DFT results

α-aluminum oxide (space group No. 167), silicon-silicon pair (SiAl–SiAl), charge +1, spin 1/2, about C1 symmetry, nucleus: O with 1 Si at 1.73 Å and 3 Al at 1.89 to 2.10 Å, 1.73 Å from the atom with the most spin / r2SCAN on HSE06 geometries (remark: this charge is never the stable one; the sign means little, as η is near 1) / quadrupolar coupling constant χ of oxygen-17: 2.87 MHz
BN (space group F-43m), Co on B's site, net spin 2 μB at charge 0 and 3 μB at charge -1 / HSE06 hybrid DFT / configuration coordinate displacement ΔQ for the 0/-1 transition: 0.68 amu^½ Å / peak atomic displacement for the 0/-1 charge-state pair: 0.10 Å
single Mn adatom on the Zn(0001) surface / transition-state theory on r2SCAN+rVV10 (remark: this method missed its lab check on barriers; functionals disagree on its spin; only a scale, as the barrier is under 3 kT) / jump rate per path along the easiest diffusion direction at 25 °C: 9.2e+11 s⁻¹ / jump rate per path along the easiest diffusion direction at 100 °C: 1e+12 s⁻¹ / jump rate per path along the easiest diffusion direction at 250 °C: 1.2e+12 s⁻¹ / jump rate per path along the easiest diffusion direction at 400 °C: 1.2e+12 s⁻¹
wurtzite GaN (space group P63mc), Mn on Ga's site next to a vacancy of Ga, charge -3, spin 2, about Cs symmetry, nucleus: Ga with 4 N at 1.85 to 1.99 Å, 3.11 Å from the atom with the most spin, mean of 2 alike / r2SCAN on HSE06 geometries (remark: may be spin-contaminated; the isotropic part lacks core polarization; in a test radical the isotropic part was over 25% off the all-electron value) / ⁶⁹Ga isotropic hyperfine coupling: 13.2 MHz / anisotropic part (A∥ − a$_{iso}$)/2 of the ⁶⁹Ga hyperfine interaction: 0.79 MHz
Al(CH$_{3}$)$_{2}$Cl* dissociation to Al(CH$_{3}$)Cl* and CH$_{3}$* on the Al-terminated Al$_{3}$Ta(110) surface at a precoverage of 5.7 I nm⁻², slab area 1.4 × 10⁻¹⁴ cm² per cell / optB88-vdW//rev-vdW-DF2 (remark: the same calculation in rev-vdW-DF2 missed its lab check on clean surfaces' barriers; the surface itself rearranges; the saddle is mainly another motion than the bond's breaking) / energy of the activated complex relative to the reactant in the gas phase: -0.82 eV
3-atom aluminum nucleus on the surface of monolayer MoSe$_{2}$, unreacted with the surface / r2SCAN+rVV10 (remark: this method missed its lab check) / energy of the non-flat (heaped or upright) geometry referenced to the flat-lying geometry: 0.28 eV
silicon (Si) (space group No. 227), perfect 60° dislocation with an interstitial Ar at its core,, Burgers vector 1/2⟨110⟩, line along ⟨110⟩, glide plane (111), core structure: glide set, with a 5/7 ring and its core atoms paired along the line, one defect per 15.4 Å of line / r2SCAN meta-GGA / shortest bond length of Ar at the dislocation core in the 0 charge state: 3.01 Å / net atomic charge of Ar at the dislocation core from Löwdin population analysis, charge state 0: 0.12 e / core-centre distance of the minimum-energy site, charge 0: 0.3 Å / excess Voronoi cell volume in the defect-free core at its preferred segregation site (charge state 0): 4.3 %
bare monoclinic ZrO2(001), ordered monolayer of the phosphonic acid C10H6F17O3P (R-PO(OH)2 → RPO3H* + H*, R = 1H,1H,2H,2H-perfluorodecyl, H* on a surface anion), 1.86 molecules per nm², 1 per cell / rev-vdW-DF2 (remark: this kind of calculation missed its lab check; protons moved, so the layer isn't quite the equation's product; includes a rearrangement of the surface; the reference surface relaxed to a lower form) / monolayer height, measured from the uncoated surface's highest atom to the molecules' highest atom with H omitted: 8.7 Å
NaCl-type MgO with 4 Be substituted for Mg per 16 formula units, SQS (one configuration), (111) film with in-plane parameters of VN, SG P1, pseudocubic a ≤ b ≤ c / DFT-LDA (remark: not checked against measurements; for one orientation of the dopants; the film keeps a shear from its dopants' order; includes local shifts around the defects) / ionic polarization calculated from formal charges: 35.3 μC/cm2
PF$_{2}$/CoSi$_{2}$(110) with mixed Co/Si termination / rev-vdW-DF2 / minimum bond length from adsorbed-species phosphorus to surface cobalt: 2.09 Å / minimum bond length from adsorbed-species phosphorus to surface silicon: 2.28 Å / d_F–P of the adsorbed species: 1.60 Å
Zn_Hf near the a-HfO$_{2}$/a-In$_{3}$GaZn$_{2}$O$_{8}$ interface, within a-HfO$_{2}$, 2.5 Å beyond interface 2, first shell of 7 O / HISS (remark: one site in one model; includes a wider rearrangement of the stack; involves a charge at which the stack's own anions bond to each other; the same calculation in HSE06 missed its lab check) / trap energy E$_{T}$ − E$_{V}$ for the 0/-2 transition, with respect to the a-In$_{3}$GaZn$_{2}$O$_{8}$ valence band: 2.10 eV
m-hafnia, fluorine-scandium pair (FO–ScHf), charge +1, spin 1/2, on the O site with 3 Hf at a mean 2.08 Å, about C1 symmetry, nucleus: Sc with 6 O at 2.09 to 2.21 Å and 1 F at 2.19 Å, part of the defect, 2.16 Å from the atom with the most spin / HSE06 hybrid DFT (remark: transition-metal guests' couplings missed their lab check) / ⁴⁵Sc isotropic hfc constant: -11.9 MHz / axial ⁴⁵Sc HFC parameter b (A$_{∥}$ = A$_{iso}$ + 2b): 0.31 MHz